[G0W0 from HSE06] Y₂CS (R3̄m), start: HSE06: least direct gap by G0W0 from HSE06 = 0.89 eV, excess of the least direct gap over the band gap by G0W0 from HSE06 = 0.26 eV
[G0W0 from HSE06] PbS2 (I4/mcm), start: HSE06: least direct gap by G0W0 from HSE06 = 1.59 eV, excess of the least direct gap over the band gap by G0W0 from HSE06 = 0.85 eV
[G0W0 from HSE06] AgIn₃As₂Se₂ (P4̄m2), start: HSE06: least direct gap by G0W0 from HSE06 = 0.64 eV, excess of the least direct gap over the band gap by G0W0 from HSE06 = 0.00 eV
[G0W0 from HSE06] In₅SnSb₃Te (P1), start: HSE06: least direct gap by G0W0 from HSE06 = 0.29 eV, excess of the least direct gap over the band gap by G0W0 from HSE06 = 0.00 eV
[G0W0 from HSE06] TlYTe₄ (P4/nbm), start: HSE06: least direct gap by G0W0 from HSE06 = 1.87 eV, excess of the least direct gap over the band gap by G0W0 from HSE06 = 1.05 eV